First-principles data

amorphous phase of In-Ga-Zn-O with 1:1:2 cation stoichiometry, O atom (bonded to 1 In, 1 Ga and 2 Zn; 3.96 Å from the defect) at interstitial H (charge +1; as a hydroxyl; nearest metals In at 2.5 Å, In at 2.6 Å, Zn at 2.7 Å, In at 2.8 Å and Zn at 2.8 Å) by r²SCAN (remark: not checked against measurements; a learned potential made the glass; without the cell's charged background, about 0.2 eV higher per unit of positive charge; with the core hole its sign may differ) => O 1s binding energy shift in the initial-state approximation, relative to the O mean in the pristine film -0.55 eV, initial-state O 1s core-level binding energy shift relative to the same atom in the defect-free structure -0.03 eV
isolated C⁰–Ga⁰ atom pair, lowest state identified, atoms colliding head-on, vs. initial relative kinetic energy by scalar-relativistic PBE0 (remark: not checked against measurements) => minimum approach distance at an energy of 1000 eV 0.3596 Å, minimum approach distance at an energy of 3000 eV 0.2198 Å